Simulation summary

Task: estimate the r2SCAN with HSE06 band edges result for interstitial Cu (Cu_i) in zinc-blende Ge0.5Si0.5 (μi = μi(pure element) for every species) (remark: a lower state may be missing; not checked against measurements).
Answer: midgap formation energy 1.76 eV and favored charge state for the Fermi level at the gap center 1 e

Task: estimate the HSE result for interstitial H (H_i) in tetragonal PbTiO3 (μi = μi(pure element) for every species) (remark: a lower state may be missing; not checked against measurements).
Answer: midgap formation energy 0.18 eV, favored charge state for the Fermi level at the gap center 1 e, formation energy at the VBM for charge state +1 -1.40 eV, formation energy at the VBM for charge state 0 1.37 eV and formation energy at the VBM for charge state -1 4.34 eV

Q: What does HSE give for Si on the O site (Si_O) in alpha-SnO (μi = μi(pure element) for every species) (remark: an unsure finite-size correction; not checked against measurements)?
A: The midgap formation energy is 6.54 eV, the favored charge state for the Fermi level at the gap center is 0.00 e, the formation energy at the VBM for charge state 0 is 6.54 eV and the formation energy at the VBM for charge state -2 is 7.14 eV.

Q: What does rev-vdW-DF2 with HSE06 band edges give for W on the Al site (W_Al) in ordered Sc0.125Al0.875N [Cm, monoclinic] (alloy with ordered site occupancy, 2a crystallographic site with 4 adjacent nitrogen atoms, 1.91 Å away on average, μi set to the energy per atom of each pure element) (remark: not checked against measurements)?
A: The midgap formation energy is 4.78 eV and the favored charge state for the Fermi level at the gap center is 1 e.

Task: estimate the rev-vdW-DF2 with HSE06 band edges result for interstitial W (W_i) in AlSb (μi = μi(pure element) for every species) (remark: a lower state may be missing; not checked against measurements).
Answer: midgap formation energy 4.04 eV and favored charge state for the Fermi level at the gap center 0.00 e

Task: estimate the r2SCAN with HSE06 band edges result for Zn on the In site (Zn_In) in ordered In0.125Al0.875N [Cm, monoclinic] (ordered alloy, chemical potentials referenced to the elemental phases) (remark: not checked against measurements).
Answer: midgap formation energy -0.01 eV and favored charge state for the Fermi level at the gap center -1 e

Task: estimate the r2SCAN+rVV10 with HSE06 band edges result for Sb on the As site (Sb_As) in InAs (μi = μi(pure element) for every species) (remark: not checked against measurements).
Answer: midgap formation energy 0.48 eV and favored charge state for the Fermi level at the gap center 0.00 e

Q: What does HSE give for K on the Zr site (K_Zr) in polar orthorhombic ZrO2 (μi = μi(pure element) for every species) (remark: a hybrid suits this metal reservoir poorly; not checked against measurements)?
A: The midgap formation energy is 8.53 eV, the favored charge state for the Fermi level at the gap center is -3 e, the formation energy at the VBM for charge state 0 is 12.46 eV, the formation energy at the VBM for charge state -1 is 13.54 eV and the formation energy at the VBM for charge state -3 is 16.82 eV.

Task: estimate the rev-vdW-DF2 with HSE06 band edges result for Ge on the Sn site (Ge_Sn) in rutile SnO2 (μi = μi(pure element) for every species) (remark: not checked against measurements).
Answer: midgap formation energy 0.35 eV and favored charge state for the Fermi level at the gap center 0.00 e

Q: What does HSE give for Ta on the Li site (Ta_Li) in ferroelectric LiNbO3 [R3c, rhombohedral] (μi = μi(pure element) for every species) (remark: a hybrid suits this metal reservoir poorly; not checked against measurements)?
A: The midgap formation energy is -4.31 eV, the favored charge state for the Fermi level at the gap center is 4 e, the formation energy at the VBM for charge state +4 is -14.77 eV, the formation energy at the VBM for charge state +3 is -10.64 eV and the formation energy at the VBM for charge state +2 is -6.09 eV.

Task: estimate the HSE result for interstitial Ru in trigonal Te [P3121] (with the pure elements as reservoirs) (remark: an unsure finite-size correction; a lower state may be missing; a hybrid suits this metal reservoir poorly; not checked against measurements).
Answer: midgap formation energy 1.18 eV, favored charge state for the Fermi level at the gap center 0.00 e, formation energy at the VBM for charge state +2 0.66 eV, formation energy at the VBM for charge state +1 0.83 eV, formation energy at the VBM for charge state 0 1.18 eV and formation energy at the VBM for charge state -1 1.66 eV

Q: What does HSE give for interstitial W (W_i) in CuAu-ordered Ga0.5Al0.5As (ordered alloy, chemical potentials referenced to the elemental phases) (remark: a lower state may be missing; a hybrid suits this metal reservoir poorly; not checked against measurements)?
A: The midgap formation energy is 4.55 eV, the favored charge state for the Fermi level at the gap center is 1 e, the formation energy at the VBM for charge state +3 is 3.12 eV, the formation energy at the VBM for charge state +2 is 3.14 eV, the formation energy at the VBM for charge state +1 is 3.62 eV and the formation energy at the VBM for charge state 0 is 4.59 eV.

Task: estimate the rev-vdW-DF2 with HSE06 band edges result for interstitial C in HfZrO4 [P-1] (an ordered alloy, with the pure elements as reservoirs) (remark: a lower state may be missing; not checked against measurements).
Answer: midgap formation energy 4.10 eV and favored charge state for the Fermi level at the gap center 2 e

Task: estimate the r2SCAN+rVV10 with HSE06 band edges result for B on the Ge site (B_Ge) in alpha-GeSe [Pnma, orthorhombic] (μi = μi(pure element) for every species) (remark: not checked against measurements).
Answer: midgap formation energy 1.53 eV and favored charge state for the Fermi level at the gap center 1 e

Q: What does rev-vdW-DF2 with HSE06 band edges give for Ru on the Al site (Ru_Al) in corundum (Al2O3) (μi = μi(pure element) for every species) (remark: not checked against measurements)?
A: The midgap formation energy is 7.29 eV and the favored charge state for the Fermi level at the gap center is 0.00 e.

Q: What does r2SCAN with HSE06 band edges give for H on the O site (H_O) in cubic Dy2O3 (μi = μi(pure element) for every species) (remark: the guest's 4f shell is frozen; not checked against measurements)?
A: The midgap formation energy is 3.99 eV and the favored charge state for the Fermi level at the gap center is 1 e.

Task: estimate the HSE result for interstitial F (F_i) in zinc-blende CdS (μi = μi(pure element) for every species) (remark: a lower state may be missing; not checked against measurements).
Answer: midgap formation energy -1.64 eV, favored charge state for the Fermi level at the gap center -1 e, formation energy at the VBM for charge state +1 -1.61 eV and formation energy at the VBM for charge state -1 -0.59 eV

Q: What does r2SCAN+rVV10 with HSE06 band edges + a polaron self-interaction correction give for Ag on the In site (Ag_In) in InP (μi = μi(pure element) for every species) (remark: not checked against measurements)?
A: The midgap formation energy is 2.45 eV and the favored charge state for the Fermi level at the gap center is -1 e.

Q: What does rev-vdW-DF2 with HSE06 band edges give for N on the Se site (N_Se) in monoclinic As2Se3 (4e site, 2 × As at avg. 2.41 Å, all Δμ = 0 vs. the pure elements) (remark: not checked against measurements)?
A: The midgap formation energy is 1.68 eV and the favored charge state for the Fermi level at the gap center is -1 e.

Task: estimate the HSE result for interstitial Cl (Cl_i) in bixbyite In2O3 [Ia-3, cubic] (μi = μi(pure element) for every species) (remark: a lower state may be missing; not checked against measurements).
Answer: midgap formation energy 3.44 eV, favored charge state for the Fermi level at the gap center 1 e, formation energy at the VBM for charge state +3 0.94 eV, formation energy at the VBM for charge state +1 2.13 eV and formation energy at the VBM for charge state -1 5.63 eV

Q: What does r2SCAN+rVV10 with HSE06 band edges give for interstitial Ta (Ta_i) in 2H-WSe2 (growth conditions chosen to minimise the dopant's formation energy, Ta chemical potential -0.97 eV referenced to the element) (remark: a lower state may be missing; not checked against measurements)?
A: The midgap formation energy is 5.87 eV.

Task: estimate the HSE result for Ru on Hf's site in 1T-HfS2 [P-3m1] (with the pure elements as reservoirs) (remark: a hybrid suits this metal reservoir poorly; not checked against measurements).
Answer: midgap formation energy 4.57 eV, favored charge state for the Fermi level at the gap center -1 e, formation energy at the VBM for charge state 0 4.89 eV, formation energy at the VBM for charge state -1 5.48 eV and formation energy at the VBM for charge state -2 6.78 eV

Task: estimate the rev-vdW-DF2 with HSE06 band edges result for B on the O site (B_O) in α-quartz GeO2 [P3121, trigonal] (μi = μi(pure element) for every species) (remark: not checked against measurements).
Answer: midgap formation energy 1.92 eV and favored charge state for the Fermi level at the gap center 1 e

Q: What does HSE give for P on the N site (P_N) in alpha-Si3N4 [P31c, trigonal] (Wyckoff 6c, CN = 3 (Si), d_avg = 1.73 Å, μi = μi(elemental phase)) (remark: not checked against measurements)?
A: The midgap formation energy is 4.70 eV, the favored charge state for the Fermi level at the gap center is 0.00 e, the formation energy at the VBM for charge state +2 is 3.10 eV, the formation energy at the VBM for charge state +1 is 3.73 eV, the formation energy at the VBM for charge state 0 is 4.70 eV and the formation energy at the VBM for charge state -2 is 14.65 eV.

Q: What does r2SCAN with HSE06 band edges give for interstitial H (H_i) in rhombohedral YOF (μi = μi(pure element) for every species) (remark: a lower state may be missing; not checked against measurements)?
A: The midgap formation energy is 0.76 eV and the favored charge state for the Fermi level at the gap center is 1 e.

Q: What does HSE give for interstitial P (P_i) in ordered Ge0.25Si0.75 [P-4m2, tetragonal] (ordered alloy, chemical potentials referenced to the elemental phases) (remark: a lower state may be missing; not checked against measurements)?
A: The midgap formation energy is 3.24 eV, the favored charge state for the Fermi level at the gap center is 0.00 e, the formation energy at the VBM for charge state +1 is 2.77 eV, the formation energy at the VBM for charge state 0 is 3.24 eV and the formation energy at the VBM for charge state -1 is 3.78 eV.

Task: estimate the r2SCAN+rVV10 with HSE06 band edges result for F on S's site in Ge4Se3S [P-1] (an ordered alloy, with the pure elements as reservoirs) (remark: not checked against measurements).
Answer: midgap formation energy -1.33 eV and favored charge state for the Fermi level at the gap center 1 e

Q: What does rev-vdW-DF2 with HSE06 band edges give for Sn on Te's site in alpha-GeTe [R3m] (with the pure elements as reservoirs) (remark: not checked against measurements)?
A: The midgap formation energy is 0.77 eV and the favored charge state for the Fermi level at the gap center is -2 e.

Q: What does rev-vdW-DF2 with HSE06 band edges give for Co on Ga's site in ZnInGaO4 [R3m] (with the pure elements as reservoirs) (remark: not checked against measurements)?
A: The midgap formation energy is 2.89 eV and the favored charge state for the Fermi level at the gap center is 0.00 e.

Task: estimate the rev-vdW-DF2 with HSE06 band edges result for interstitial Ti in zinc-blende AlP [F-43m] (with the pure elements as reservoirs) (remark: a lower state may be missing; not checked against measurements).
Answer: midgap formation energy 1.48 eV and favored charge state for the Fermi level at the gap center 1 e

Q: What does rev-vdW-DF2 with HSE06 band edges give for Nb on the Hf site (Nb_Hf) in polar orthorhombic HfO2 [Pca21, orthorhombic] (μi = μi(pure element) for every species) (remark: not checked against measurements)?
A: The midgap formation energy is 2.49 eV and the favored charge state for the Fermi level at the gap center is 1 e.

Q: What does rev-vdW-DF2 with HSE06 band edges give for interstitial Ni (Ni_i) in YAl3N4 [Cm, monoclinic] (ordered alloy, chemical potentials referenced to the elemental phases) (remark: a lower state may be missing; not checked against measurements)?
A: The midgap formation energy is 2.12 eV and the favored charge state for the Fermi level at the gap center is 0.00 e.